formula  symmetry  system  theory  remark  result
CaGa2S4  Fddd  (010) surface plane, outermost layer S, subsurface Ga, from the bulk band edges  DFT-HSE06  -  electron affinity (EA) 3.27 eV
BiCmCl6  C2  -  r²SCAN+rVV10  -  theoretical min. direct gap 3.98 eV
antiperovskite Ca3BiN  Pm-3m  C on Bi's site  r²SCAN with HSE06 band edges  -  (0/−1) CTL above the VBM 0.30 eV; (0/−1) CTL below the CBM 0.75 eV
GdRhSi  Pnma  (001) surface, ending in Gd over Si  DFT-r2SCAN  -  WF 2.73 eV
CaZrSi2O7  C2  small hole polaron  DFT-r2SCAN  -  self-trapping energy 0.98 eV; height of the level above the top of the valence band 2.41 eV; structural distortion energy ΔE_dist 1.43 eV; hopping activation energy Ea 0.43 eV
Pd3P2S8  P-3m1  V on Pd's site  r²SCAN+rVV10 with HSE06 band edges  -  (+1/0) CTL above the VBM 1.47 eV; (+1/0) CTL below the CBM 1.13 eV; (0/−1) CTL above the VBM 2.39 eV; (0/−1) CTL below the CBM 0.21 eV
molybdenite (MoS2)  P6_3/mmc  N–Ti defect pair (N(S)–Ti(Mo))  DFT-HSE06  -  binding energy (Fermi energy at the valence band edge, positive means attraction) 0.14 eV; binding energy (Fermi energy at mid-gap, positive means attraction) -0.23 eV; binding energy (Fermi energy at the conduction band edge, positive means attraction) -1.10 eV; binding energy (neutral defects, positive means attraction) 0.14 eV
IrSbS  Pca2_1  (001) surface plane, outermost layer S, subsurface Ir, from the bulk band edges  DFT-HSE06  -  electron affinity (EA) 3.76 eV
4H-SiC  P6_3mc  Al–F defect pair (Al(Si)–F(C))  DFT-HSE06  -  magnetic moment (q = +2) 0 Bohr magnetons; magnetic moment (q = 0) 0 Bohr magnetons
Sc6P3Se2S  C2/m  neutral Se vacancy, Se-rich  DFT-r2SCAN  -  formation energy E_f 4.18 eV
Hf8C4N  R-3m  (0001) surface plane, outermost layer 4 Hf, subsurface 4 C and, on the other side, outermost layer N, subsurface 4 Hf  DFT-r2SCAN  -  averaged surface energy E_surf 2.20 J/m2; average of the principal surface stresses (mean of both faces, tension positive) 1.8 N/m
monoclinic ZrO2  P2_1/c  La–La defect pair (La(Zr)–La(Zr))  DFT-r2SCAN  the host may rearrange around La_Zr–La_Zr(0)  metastable (+1/0) CTL above the VBM -0.42 eV; metastable (0/−1) CTL above the VBM 0.62 eV
β-Si3N4  P6_3/m  Hf–O defect pair (Hf(Si)–O(i))  DFT-HSE06  some electrons of Hf_Si(-2) may be the host's own; the host may rearrange around O_i(-2)  binding energy (Fermi energy at the conduction band edge, positive means attraction) -0.48 eV
BaSn2O2(OH)2  P21/m  C on O's site, site 2e at 0.79 0.25 0.71, in equilibrium with the phases into which the crystal would decompose  r²SCAN+rVV10 with HSE06 band edges  -  defect formation energy of the +2 charge state for EF at the valence band edge 1.36 eV; defect formation energy of the +1 charge state for EF at the valence band edge 2.05 eV; defect formation energy of the 0 charge state for EF at the valence band edge 2.47 eV; defect formation energy of the -1 charge state for EF at the valence band edge 5.21 eV; defect formation energy of the -2 charge state for EF at the valence band edge 7.23 eV
UCoGa5  P4/mmm  (001) surface plane, outermost layer UGa, subsurface 2 Ga  DFT-r2SCAN  -  WF 3.21 eV
Nb3SBr7  P3m1  Nb vacancy, in the growth that favours it most  r²SCAN+rVV10 with HSE06 band edges  further charges may be stable  defect formation energy of the -1 charge state for EF at the valence band edge 2.73 eV; defect formation energy of the -2 charge state for EF at the valence band edge 4.32 eV
Ba3Nb2O2(PO4)4  P-1  substitutional N on the O site, site 2i at 0.05 0.19 0.22, in the growth that favours it most  r²SCAN with HSE06 band edges  -  defect formation energy of the +2 charge state for EF at the valence band edge -0.58 eV; defect formation energy of the +1 charge state for EF at the valence band edge 0.91 eV; defect formation energy of the 0 charge state for EF at the valence band edge 2.58 eV; defect formation energy of the -1 charge state for EF at the valence band edge 4.61 eV
MnNb2S6  C2/m  -  r²SCAN+rVV10  -  volume 19.5 Å^3/atom
CaLu2O4  Pnma  substitutional Zr on the Lu site, site 4c at 0.08 0.25 0.89, in the growth that favours it most  r²SCAN with HSE06 band edges  further charges may be stable  defect formation energy of the +1 charge state for EF at the valence band edge -4.25 eV; defect formation energy of the 0 charge state for EF at the valence band edge 0.48 eV; defect formation energy of the -1 charge state for EF at the valence band edge 5.91 eV
scheelite-type KTcO4  I4_1/a  substitutional W on the Tc site  DD-RSH-CAM  further charges may be stable  (+1/0) CTL above the VBM 3.38 eV; (+1/0) CTL below the CBM 3.73 eV; (0/−1) CTL above the VBM 3.82 eV; (0/−1) CTL below the CBM 3.29 eV
Sr3SiO5  P4/ncc  (001) surface plane, outermost layer half a layer of Sr, subsurface O  DFT-r2SCAN  -  surface formation energy 1.49 J/m2
Ge3Te2Se  P-3m1  Te vacancy, in the growth that favours it most  r²SCAN+rVV10 with HSE06 band edges  further charges may be stable  defect formation energy of the +2 charge state for EF at the valence band edge 2.43 eV; defect formation energy of the 0 charge state for EF at the valence band edge 2.60 eV
Hf6CN2  P-31m  (10-10) surface plane, outermost layer Hf2N, subsurface Hf2C  DFT-r2SCAN  -  change in distance of the outermost N atoms from the slab midplane on relaxation -0.22 Å; change in distance of the outermost Hf atoms from the slab midplane on relaxation -0.05 Å
Cd2ZnTe2Se  Cmc2_1  Cd vacancy, in the growth that favours it most  r²SCAN+rVV10 with HSE06 band edges  further charges may be stable  defect formation energy with EF halfway between the VBM and CBM 1.14 eV